Within DFT-PBE, As substituting for Se (site 2 of 7) in W4SSe7 [P3m1] (1 in 21) is found to have a calculated largest energy gap near the Fermi level of 0.398 eV and a calculated highest occupied to lowest unoccupied eigenvalue gap of 0.000 eV. Within PET-OMat-S (machine-learned potential), substitutional In on the Ge site in orthorhombic ordered Ge$_{0.5}$Sn$_{0.5}$O$_2$ [Cmmm, No. 65] (1/4 substitution) is found to have an energy of substitution of 1.91 eV.